Simulation summary

ZrZn3Al4 [P4/mmm], (112) surface / r2SCAN / specific surface energy 1.06 J/m^2